DFT results

Task: estimate the r²SCAN+rVV10 result for a gain peak (mostly the umbrella of CH3 bonded to Si) in the infrared difference spectrum (after less before, reacting groups only, field normal to the surface, 20 cm-1 line width) of the step O-H* + SiMe3Cl → O-SiMe3* + HCl on amorphous SiO$_2$ surface model (OH coverage = 4.1 nm⁻²) (computational cell 1.5 nm² in area) (remark: such values missed their lab check in r2SCAN+rVV10; one small patch, and a learned potential made the glass; the product may have lower forms).
Answer: harmonic frequency ω 1279 1/cm

Q: What does HSE06 on r²SCAN geometries give for an O atom (bonded to 4 In; 3.69 Å from the defect) at an O vacancy holding two H (charge 0; as two H on metals; the missing O was bonded to 1 In and 2 Zn; nearest metals Zn at 2.0 Å, In at 2.1 Å, Zn at 2.3 Å, In at 3.4 Å and In at 3.4 Å) in amorphous indium zinc oxide with an atomic In:Zn ratio of 2:1 (remark: such values missed their lab check; a learned potential made the glass)?
A: The ¹⁷O quadrupolar coupling constant C_Q is 2.92 MHz.

Task: estimate the HSE result for Pb on Zn's site in wurtzite ZnO (P63mc) (neutral).
Answer: distance between Pb and its 3 nearest O neighbours 2.27 angstrom, Pb–O bond-stretching force constant (3 nearest O neighbours) 6.7 eV/Å², distance between Pb and its 4th closest O neighbour 2.40 angstrom and spring constant along the line from lead to the 4th closest oxygen atom 3.6 eV/Å²

Q: What does HSE06 on r²SCAN geometries give for an O atom (bonded to 4 Zn at 1.92 to 1.98 Å) in amorphous indium zinc oxide with an atomic In:Zn ratio of 1:5 (pristine structure from quench run 6) (remark: such values missed their lab check; a learned potential made the glass; the sign means little, as η is near 1)?
A: The ¹⁷O quadrupolar coupling constant C_Q is -2.20 MHz.

Task: estimate the PBEsol on HSE06 geometries result for titanium incorporated on the aluminum sublattice neighboring germanium incorporated on the aluminum sublattice in wurtzite AlN (P6$_3$mc) (charge +1, spin 1/2, about Cs symmetry, nucleus: Al with 4 N at 1.87 to 1.90 Å, 2.97 Å from the atom with the most spin, mean of 2 alike).
Answer: ²⁷Al quadrupolar coupling constant 3.58 MHz and Voronoi atomic spin population ρ 0.005 electrons

Q: What does ωB97M-V/SMD//B3LYP-D4 with no outer waters give for [Cr(C$_2$H$_5$O$_7$P$_2$)(H$_2$O)$_4$]⁰(aq) (octahedral, quartet, ligand bound by 2 phosphoryl O, protonated at alcohol O and phosphoryl O; ligand, in any protonation state: 1-hydroxyethane-1,1-diphosphonate)?
A: The minimum Wiberg bond index between Cr and the ligand's phosphoryl O is 0.47, the maximum Cr–O_phosphoryl Wiberg bond order to the ligand is 0.53, the Cr–O$_w$ Wiberg bond index (min) is 0.28 and the maximum chromium–water bond order (Wiberg) is 0.36.

Q: What does r²SCAN give for vacancy-mediated rhodium diffusion in NbC (Fm-3m) (on the C sublattice, in a pair with one C vacancy) (remark: this method missed its lab check)?
A: The Q at fixed vacancy concentration is 2.79 eV.

Task: estimate the rev-vdW-DF2 result for NH3 adsorbed on Ir(211) precovered with 1.6 hfac per nm² (1.82 nm² cell, hfac: hexafluoroacetylacetonate).
Answer: net QTAIM charge on the adsorbate 0.26 e, work function change upon adsorption, ΔΦ -0.36 eV and harmonic ν$_{max}$ of the adsorbate 3439 1/cm

Task: estimate the DD-RSH-CAM result for Y on Si's site in Si2CN4 (Aea2) (remark: this method missed its lab check on levels).
Answer: zero-phonon line (ZPL) for electron capture at q = 0 5.74 eV, lattice relaxation energy for electron capture by the 0 charge state 1.33 eV, avg. phonon energy (e⁻ capture at q = 0) 90 meV, classical barrier for nonradiative electron capture in the 0 charge state 3.66 eV, luminescence band maximum for radiative capture of an electron by the defect with charge 0 4.41 eV and luminescence band width at room temperature for capture of an electron by the defect with charge 0 0.84 eV

Q: What does r²SCAN give for an O atom (bonded to 1 Ga and 3 Zn; 3.53 Å from the defect) at an O vacancy (charge +2; the missing O was bonded to 1 Ga and 2 Zn; nearest metals Ga at 2.4 Å, Zn at 2.7 Å, Zn at 2.7 Å, Zn at 2.7 Å and Zn at 2.8 Å) in amorphous gallium zinc oxide with an atomic Ga:Zn ratio of 1:5 (remark: not checked against measurements; a learned potential made the glass; without the cell's charged background, about 0.2 eV higher per unit of positive charge; with the core hole its sign may differ)?
A: The initial-state O 1s core-level binding energy shift relative to the O average in the defect-free film is 0.45 eV and the defect-induced initial-state shift in the O 1s binding energy of the same atom is -0.12 eV.

Q: What does r²SCAN on HSE06 geometries give for Pd on Si's site in β-Si3N4 (P63/m) (charge -1, spin 3/2, about Cs symmetry, nucleus: N with 2 Si at 1.68 Å and 1 Pd at 1.95 Å, 1.95 Å from the atom with the most spin) (remark: the ground state is unsure; in a test radical the isotropic part was over 25% off the all-electron value)?
A: The isotropic ¹⁴N hfcc is 15.2 MHz and the dipolar hyperfine coupling T of ¹⁴N (A∥ = A$_{iso}$ + 2T) is -3.21 MHz.

Task: estimate the r²SCAN-D4/SMD//B3LYP-D4 result for the reaction of the HF$_2$⁻ ion with Si(SiH$_3$)(SnH$_3$)(OH)-H (a cluster model of SiGeSn) in water that breaks the Si-H bond (microsolvated by 3 extra waters, 1 mol/L etchant, associative route) (remark: this method missed its lab check; the change with temperature is unreliable).
Answer: log10(k$_{Eyring}$/s⁻¹) per bond at 80 °C with 1 mol/L etchant 3.7

Task: estimate the RPBE//rev-vdW-DF2 result for the surface reaction CH$_3$CH(CH$_3$)O_ads → CH$_3$C(CH$_3$)O_ads + H_ads on single-crystal Co(0001) (remark: not checked against measurements).
Answer: reaction energy with each species adsorbed separately 0.58 eV

Task: estimate the r²SCAN result for the oxygen self-interstitial neighboring silicon incorporated on the lanthanum sublattice in hexagonal La$_2$O$_3$ (charge -1, at a 4-fold site of O, C1 but nearly Cs symmetry, local vibrational mode: the 4th highest of 5) (remark: its lab check passed, but had no case like this; the structure may be metastable in r2SCAN).
Answer: harmonic frequency ω 764 1/cm, ω$_{harm}$ (¹⁶O→¹⁸O at defect O) 761 1/cm and harmonic wavenumber for ²⁸Si → ³⁰Si isotopic substitution at the Si atom of the defect 761 1/cm

Q: What does HISS give for an O vacancy near the interface of amorphous Al2O3 on monolayer MoS2 (1.5 Å into the amorphous Al2O3 from interface 1, at a site bonded to 3 Al, Fermi level at the VBM of monolayer MoS2, against O2 molecules) (remark: one site in one model; a charge may be bound only by the small cell; not checked against measurements)?
A: The E$_f$ (q = +1) is 4.05 eV.

Q: What does r²SCAN give for P trapped at a vacancy of Ti in Ti2N (P42/mnm) (P next to 5 Ti and 1 N, host N displaced off the lattice sites)?
A: The lowest of the three local vibrational mode energies of P (host atoms fixed) is 28 meV, the second-lowest of the three local vibrational mode energies of P (host atoms fixed) is 43 meV and the highest vibrational mode energy ħω of P (host atoms fixed) is 55 meV.